DFT results

| Compound | Space group | System | Functional | Average isomer shift relative to InSb [mm/s] |
|---|---|---|---|---|
| AuSb2P | Pmm2 | 121Sb Mössbauer spectrum | DFT-r2SCAN | -2.50 |
| Sc5Sb4Te | Immm | 121Sb Mössbauer spectrum | r2SCAN+rVV10 | 1.43 |
| orthorhombic LaTaRh₂Sb₂ | Pmn2₁ | 121Sb nuclear gamma resonance (NGR) spectrum | DFT-r2SCAN | 1.88 |
| tetragonal La₂ZnSb₄ | P-4m2 | 121Sb nuclear gamma resonance (NGR) spectrum | r2SCAN+rVV10 | -0.13 |
| monoclinic Fr₂Al₂Sb₃ | C2/m | 121Sb nuclear gamma resonance (NGR) spectrum | r2SCAN+rVV10 | 0.19 |
| tetragonal Sr₈Sb₅S | I-4 | 121Sb nuclear gamma resonance (NGR) spectrum | r2SCAN+rVV10 | 1.21 |
| Sb3As | R-3m | 121Sb Mössbauer spectrum | r2SCAN+rVV10 | -2.66 |
| orthorhombic Sr₂MnSb₂ | Pnma | 121Sb nuclear gamma resonance (NGR) spectrum | r2SCAN+rVV10 | 1.50 |
| monoclinic SbS₂ | C2/m | 121Sb nuclear gamma resonance (NGR) spectrum | r2SCAN+rVV10 | -6.14 |
| YTaCo2Sb2 | Pmn21 | 121Sb Mössbauer spectrum | DFT-r2SCAN | 2.71 |
| monoclinic Rb₃KCu₂Sb₂ | Pm | 121Sb nuclear gamma resonance (NGR) spectrum | r2SCAN+rVV10 | 1.36 |
| monoclinic Ba₂InGa₂Sb₄ | C2/m | 121Sb nuclear gamma resonance (NGR) spectrum | r2SCAN+rVV10 | -0.36 |
| Ba2SnSb2 | Cmc21 | 121Sb Mössbauer spectrum | r2SCAN+rVV10 | 0.37 |
| SbSeS5 | P1 | 121Sb Mössbauer spectrum | r2SCAN+rVV10 | -4.19 |
| monoclinic Sr₃Mg₂Sb₄ | C2/m | 121Sb nuclear gamma resonance (NGR) spectrum | r2SCAN+rVV10 | 0.99 |
| orthorhombic Pb₂Sb₂S₅ | Pnma | 121Sb nuclear gamma resonance (NGR) spectrum | r2SCAN+rVV10 | -5.46 |
| Ba2La4Sb3O2 | I4/mmm | 121Sb Mössbauer spectrum | r2SCAN+rVV10 | 1.43 |
| orthorhombic Ba₂MgSb₂ | Cmc2₁ | 121Sb nuclear gamma resonance (NGR) spectrum | r2SCAN+rVV10 | 1.18 |
| tetragonal La₂Ni₄Sb₃As | P-4m2 | 121Sb nuclear gamma resonance (NGR) spectrum | DFT-r2SCAN | 1.65 |
| moëloite (Pb₆Sb₆S₁₇) | - | 121Sb nuclear gamma resonance (NGR) spectrum | DFT-r2SCAN | -5.28 |
| Sc4BiSb2Se | P2/m | 121Sb Mössbauer spectrum | DFT-r2SCAN | 1.45 |
| monoclinic Ba₂Zn₂Sb₃ | C2/m | 121Sb nuclear gamma resonance (NGR) spectrum | r2SCAN+rVV10 | 0.73 |
| hexagonal Ba₃Sr₃Sb₂N₂ | P6₃/mmc | 121Sb nuclear gamma resonance (NGR) spectrum | r2SCAN+rVV10 | 1.39 |
| orthorhombic BaMgSnSb₂ | Cmc2₁ | 121Sb nuclear gamma resonance (NGR) spectrum | r2SCAN+rVV10 | 0.32 |